PBE0-D3(BJ)//ωB97X-D3(BJ) predicts that the gas-phase dissociative electron attachment e⁻ + MoF5(SMe) → MoF4(SMe) + F⁻ (remark: not checked against measurements) has a reaction threshold energy from thermochemistry at 0 K of -0.23 eV.
RPBE//r2SCAN+rVV10 predicts that the reaction Cl* + H* → HCl(g) (recombinative desorption) at neighbouring atoms of two dimers in one row (Ge-Cl and Ge-H) on otherwise clean Ge(001)-2×1 having one Sn atom as dimer partner of the first atom (cell cross-section 2.56 nm² parallel to the surface) (remark: r2SCAN+rVV10 missed its lab check on barriers) has a barrier height of 1.21 eV, an Eb,rev referenced to the adsorbed products of 0.06 eV and an energetic span of the reaction path, desorption included (largest rise from any state to a later one) of 1.21 eV.
PBE0-D3(BJ) gives the gas-phase reaction BMe2Br → BMeBr + Me (remark: not checked against measurements) a bond strength as the dissociation enthalpy at T = 298 K of 427.3 kJ mol⁻¹ and a ΔrS(298 K, 1 bar) of 165 J/(mol K).
RPBE//rev-vdW-DF2 predicts that atomic B adsorbed on Si-terminated TaSi2(10-12) (remark: the same calculation in rev-vdW-DF2 missed its lab check) has a reaction energy of formation from gaseous BH3 and gaseous H2 of -0.77 eV.
HSE06 on r2SCAN geometries predicts that an O atom (bonded to 2 In, 1 Ga and 1 Zn; 4.00 Å from the defect) at interstitial H (charge -1; as H on metal; nearest metals In at 1.7 Å, In at 2.1 Å, Zn at 2.5 Å, In at 3.2 Å and In at 3.4 Å) in amorphous In-Ga-Zn-O (In:Ga:Zn = 2:1:1) (remark: such values missed their lab check; a learned potential made the glass; usually not the lowest form at this charge; includes a lasting rearrangement of the glass) has an oxygen-17 quadrupolar coupling C_Q of 2.15 MHz.
HISS gives a substitutional chlorine impurity (Cl_O) in amorphous In-Ga-Zn-O of composition In:Ga:Zn = 4:1:1 (at an O site with original In–O bond lengths of 2.11, 2.11 and 2.11 Å) (remark: a learned potential made the glass; not checked against measurements; one site in one model; may include the glass's own relaxation) an Ec − ε(1+/1−) of -0.37 eV.
scalar-relativistic CCSD(T) predicts that an isolated neutral Cu–Kr atom pair (vs. Ecm, classical scattering on the repulsive part of V(r), lowest state found) (remark: not checked against measurements) has a cross section for momentum transfer at an energy of 100 eV of 3.77 Å², a cross section for momentum transfer at an energy of 300 eV of 2.37 Å², a cross section for momentum transfer at an energy of 1000 eV of 1.35 Å² and a cross section for momentum transfer at an energy of 3000 eV of 0.694 Å².
PBEsol predicts that diffusion of the Si vacancy along the metastable form of the coincidence interface of C54 TiSi2(001) with N-terminated wurtzite AlN(000-1) (surface cells 4:9, twist θ = 0.1°, ε(AlN) = 2.5% and 1.9%, a < b < c) (remark: the same calculation in r2SCAN missed its lab check; an idealized interface; may depend on the cell's width; the clean interface may be only metastable) has a migration barrier along [110] of 2.22 eV, an in-plane hopping barrier perpendicular to [110] of 2.22 eV, a minimum migration barrier over directions, relative to the bulk value of 1.73 eV and a migration barrier in the easiest direction minus the bulk's, plus the segregation energy of -0.79 eV.
PBEsol ΔSCF on r2SCAN+rVV10 geometries gives a surface Ni atom (bonded to 4 Si, and to C and Al of the adsorbate; 0.3 Å above the adsorbate-free surface's top heavy atom) beside intact adsorbed AlMe2Cl on bare (010) surface of NiSi (space group Pnma, b < a and b < c) (θ = 0.89 nm⁻²) (remark: its lab check passed, but had no case like this; the thin slab distorts; the surface is metastable, as it has a lower form; at best metastable, as a reacted form is lower) a nickel 2p3/2 core-electron binding energy shift (ΔCEBE) from the same level in the substrate of -0.58 eV.
r2SCAN gives missing O atom near the interface of amorphous HfO2 with amorphous InGaZn4O7 (distance to interface 2 = 4.0 Å, in a-InGaZn4O7, nearest neighbors 1 × Ga, 2 × Zn) (remark: one site in one model; shallow levels aren't counted; includes a wider rearrangement of the stack; a lower structure may be missing) a stable defect charge from VBM to CBM of amorphous InGaZn4O7 of 2 e.
HSE06 gives a vacant O site near the interface of the Hf0.5Zr0.5O2/SiO2 stack on the (001) face of Si (0.9 Å into the amorphous Hf0.5Zr0.5O2 from interface 3, the second interface of SiO2 with Hf0.5Zr0.5O2, at a site bonded to 1 Si + 2 Zr) (remark: one site in one model; includes a wider rearrangement of the stack; not converged with the cell's size; a lower structure may be missing; this method missed its lab check) a U_eff = E(q+1) + E(q−1) − 2E(q) at q = +1 of -2.02 eV.
HSE06 ΔSCF on r2SCAN+rVV10 geometries predicts that a C atom (bonded to H, C and N; 0.5 Å below the adsorbate-free surface's top heavy atom) of intact adsorbed imidazole on amorphous HfO2 with 6.7 OH groups/nm² (θ = 0.84 nm⁻²) (remark: its lab check passed, but had no case like this; one small patch, and a learned potential made the glass) has a C 1s BE (vs. E_vac of the adsorbate-free surface, one-point calibration to experiment) of 290.60 eV.